Calculated properties

Formula & Symmetry & System & Functional & Result \\
\hline
trigonal SeZn & P3m1, no. 156 & - & GGA-PBEsol & softest optical mode frequency at q = 0 (negative if unstable) 25.27 cm^-1 \\
tetragonal ordered Cd$_{0.25}$Hg$_{0.75}$Te & P$\bar{4}$m2, no. 115 & same cell size and shape as MgHg$_3$Te$_4$ & GGA-PBEsol & softest optical mode frequency at q = 0 (negative if unstable) 19.12 cm^-1 \\
tetragonal OPb & I4/m, no. 87 & shear strain of +3.6% between the [100] and [001] directions & r2SCAN+rVV10 & softest optical mode frequency at q = 0 (negative if unstable) 21.64 cm^-1 \\
CsAgTe & P-6m2 & - & r²SCAN & softest optical mode frequency at q = 0 (negative if unstable) 55.90 cm^-1 \\
tetragonal CHN & - & at 6 GPa & PET-OMAD-S+D3(BJ) (machine-learned potential) & softest optical mode frequency at q = 0 (negative if unstable) 314.3 cm^-1 \\
monoclinic AgS$_2$Y & P2/m, no. 10 & - & PET-OMAD-S (machine-learned potential) & softest optical mode frequency at q = 0 (negative if unstable) 56.31 cm^-1 \\
tetragonal CaCoP$_2$Rh & I$\bar{4}$m2, no. 119 & shear strain of +3% between the [110] and [001] directions & GGA-PBEsol & softest optical mode frequency at q = 0 (negative if unstable) 138.9 cm^-1 \\
Ga2AlBP4 & P-42m & - & PET-OMat-S (machine-learned potential) & softest optical mode frequency at q = 0 (negative if unstable) 108.4 cm^-1 \\
laitakarite (Bi$_4$Se$_3$) & - & - & vdW-DF-cx & softest optical mode frequency at q = 0 (negative if unstable) 28.54 cm^-1 \\
WFe3Si2 & P4/mmm & +1.5% uniaxial strain along [100], other dimensions held & HSE & softest optical mode frequency at q = 0 (negative if unstable) 126.0 cm^-1 \\
hexagonal BaCCdF$_2$O$_3$ & P6$_3$/m, no. 176 & same cell size and shape as BaZnCO$_3$F$_2$ & GGA-PBEsol & softest optical mode frequency at q = 0 (negative if unstable) 68.23 cm^-1; one-third of the trace of the high-frequency dielectric tensor 3.195; zero-frequency electronic refractive index (directional average) 1.787; n$_e$ − n$_o$ -0.119 \\
cubic Hf$_2$MoPt & Fm$\bar{3}$m, no. 225 & - & r²SCAN & softest optical mode frequency at q = 0 (negative if unstable) 132.9 cm^-1 \\
tetragonal BeTe$_4$Zn$_3$ & I$\bar{4}$2m, no. 121 & (001) plane strained biaxially by +2% & r²SCAN & softest optical mode frequency at q = 0 (negative if unstable) 64.98 cm^-1; one-third of the trace of the high-frequency dielectric tensor 7.630; zero-frequency electronic refractive index (directional average) 2.762; n$_e$ − n$_o$ -0.052 \\
Mo3Se4Te2 & P-3m1 & - & rVV10 & softest optical mode frequency at q = 0 (negative if unstable) 12.25 cm^-1 \\
MgRuGa & Pmmm & - & PET-OMat-S (machine-learned potential) & softest optical mode frequency at q = 0 (negative if unstable) 143.3 cm^-1 \\
1T-HfS2 & P-3m1 & -3% uniaxial strain along [11-20] & rev-vdW-DF2 & softest optical mode frequency at q = 0 (negative if unstable) 146.3 cm^-1; isotropic average of the lattice thermal conductivity tensor at 300 K 13.01 W/(m·K); lattice thermal conductivity κ$_⊥$ (normal to c) at 300 K 17.94 W/(m·K); c-axis component of the lattice thermal conductivity tensor at 300 K 3.133 W/(m·K); orientation-averaged phonon thermal conductivity at 300 K for isotopically pure material 13.10 W/(m·K) \\
tetragonal ordered Mg$_{0.25}$Cd$_{0.25}$Zn$_{0.5}$S & P$\bar{4}$2m, no. 111 & (001) plane strained biaxially by -2% & HSE & softest optical mode frequency at q = 0 (negative if unstable) 71.26 cm^-1 \\
rhombohedral Ag$_2$BiCl$_6$K & R$\bar{3}$, no. 148 & - & GGA-PBEsol & softest optical mode frequency at q = 0 (negative if unstable) 30.59 cm^-1; one-third of the trace of the high-frequency dielectric tensor 3.376; zero-frequency electronic refractive index (directional average) 1.837; n$_e$ − n$_o$ -0.318 \\
tetragonal GaNa$_2$S$_4$Sc & I$\bar{4}$, no. 82 & - & LDA & softest optical mode frequency at q = 0 (negative if unstable) 87.02 cm^-1; one-third of the trace of the high-frequency dielectric tensor 4.741; zero-frequency electronic refractive index (directional average) 2.177; n$_e$ − n$_o$ -0.033 \\
orthorhombic Au$_3$W & Pmmm, no. 47 & same cell size and shape as WPt$_3$ & PET-OMAD-S (machine-learned potential) & softest optical mode frequency at q = 0 (negative if unstable) 81.03 cm^-1 \\
MoPt2Au2 & P-3m1 & +1% uniaxial strain along [1-100] & EAM (force field) & softest optical mode frequency at q = 0 (negative if unstable) 28.35 cm^-1 \\
tetragonal Hf$_3$Si$_2$ & P4/mbm, no. 127 & (110) plane strained biaxially by -1% & GGA-PBEsol & softest optical mode frequency at q = 0 (negative if unstable) 99.01 cm^-1 \\
tetragonal ordered PbSe$_{0.5}$Te$_{0.5}$ & P4/nmm, no. 129 & (001) plane strained biaxially by +2.4% & LDA & softest optical mode frequency at q = 0 (negative if unstable) -47.22 cm^-1 \\
CdRuPdIn & F-43m & on the lattice of MgRuPdIn & GGA-PBEsol & softest optical mode frequency at q = 0 (negative if unstable) 160.3 cm^-1 \\
rhombohedral AsCuGeTe & R3m, no. 160 & - & r²SCAN & softest optical mode frequency at q = 0 (negative if unstable) 49.31 cm^-1 \\
monoclinic ordered Cs$_{0.4}$Li$_{0.6}$I & C2/m, no. 12 & - & r²SCAN & softest optical mode frequency at q = 0 (negative if unstable) 26.02 cm^-1 \\
orthorhombic ordered NaAuSe$_{1.5}$S$_{0.5}$ & Amm2, no. 38 & - & PET-OMat-S (machine-learned potential) & softest optical mode frequency at q = 0 (negative if unstable) -32.31 cm^-1 \\
CaMg6Sc & P-6m2 & - & GGA-PBEsol & softest optical mode frequency at q = 0 (negative if unstable) 80.39 cm^-1; basal-plane ρ$_e$-ph at 300 K 18.77 μΩ·cm; c-axis ρ$_e$-ph at 300 K 22.27 μΩ·cm; EPC constant λ 0.259; electron mean free path at 300 K 7.962 nm \\
cubic Fe$_3$Ge & Pm$\bar{3}$m, no. 221 & (001) plane strained biaxially by -1.6% & HSE & softest optical mode frequency at q = 0 (negative if unstable) 188.2 cm^-1 \\
RbKO & R-3m & - & GGA-PBEsol & softest optical mode frequency at q = 0 (negative if unstable) 81.37 cm^-1; isotropic average of the lattice thermal conductivity tensor at 300 K 1.740 W/(m·K); lattice thermal conductivity κ$_⊥$ (normal to c) at 300 K 1.773 W/(m·K); c-axis component of the lattice thermal conductivity tensor at 300 K 1.674 W/(m·K); orientation-averaged phonon thermal conductivity at 300 K for isotopically pure material 1.743 W/(m·K); one-third of the trace of the high-frequency dielectric tensor 3.401 \\
NaIrSe2 & P-3m1 & - & GAM & softest optical mode frequency at q = 0 (negative if unstable) 103.7 cm^-1 \\
B1 ScSe & - & (001) plane strained biaxially by +1% & GGA-PBEsol & softest optical mode frequency at q = 0 (negative if unstable) 230.4 cm^-1 \\